Calculations on NbZr<sub>2</sub>CrN<sub>4</sub> (I-4m2, No. 119) with PBEsol+DMFT yield a largest long-lived d-shell local moment in the paramagnetic state of 3.106 μB and a largest instantaneous d-shell magnetic moment of 3.347 μB.

Calculations on GaCoRuNb (F-43m, No. 216) with r2SCAN yield a cell volume per atom of 14.0 A^3/atom.

With r2SCAN, we obtain for GaRhMo<sub>3</sub>V<sub>3</sub> (R3, No. 146) a mean density of states in a window of roughly ±0.2 eV centred on E<sub>F</sub> of 1.187 states/eV per atom.

With PBEsol+D3(BJ), we obtain for Sr<sub>2</sub>Ca<sub>2</sub>AsBiO (I4mm, No. 107) ((110) plane strained biaxially by +3%) a cell volume per atom of 26.3 A^3/atom.

Calculations on Zr<sub>2</sub>Al<sub>4</sub>C<sub>5</sub> (R-3m, No. 166) ((10-10) plane strained biaxially by -1.5%) with r2SCAN yield a (10-10) out-of-plane strain of 0.790 %.

With PBEsol, we obtain for ordered Cd<sub>0.75</sub>Zn<sub>0.25</sub>S (R-3m, No. 166) (at p = 12 GPa) a cell volume per atom of 16.8 A^3/atom.

Calculations on Cd<sub>5</sub>Ru<sub>6</sub>P (Immm, No. 71) with r2SCAN yield a lattice parameter a of 4.407 Å, a unit cell dimension b of 6.622 Å, a unit-cell parameter c of 13.19 Å, a density of 10.35 g/cm^3, an average nearest-neighbor distance ⟨d<sub>NN</sub>⟩ of 2.538 Å and a shortest center-to-vertex distance in the Cd coordination polyhedron of 2.665 Å.

With PBEsol, we obtain for Sn<sub>3</sub>In<sub>5</sub>AuPd<sub>3</sub> (Cm, No. 8) a mean density of states in a window of roughly ±0.4 eV centred on E<sub>F</sub> of 0.348 states/eV per atom.

With MACE-MPA-0 (machine-learned potential), we obtain for WGe (P4/nmm, No. 129) a bulk modulus K of 212 GPa.

With mBEEF, we obtain for ordered Ca<sub>2</sub>Si<sub>0.5</sub>Ge<sub>0.5</sub>O<sub>4</sub> (Cmmm, No. 65) a cell volume per atom of 11.3 A^3/atom.

With HSE06, we obtain for Ti2Co (I4/mmm) (-1.2% uniaxial strain along [110]) a magnetic moment per atom of 0.18 μ_B/atom.

With PET-OMat-S (machine-learned potential), we obtain for PtRhCr<sub>4</sub> (F-43m, No. 216) a lowest q = 0 optical phonon frequency ν<sub>opt</sub> (minus sign if imaginary) of 134.0 cm⁻¹.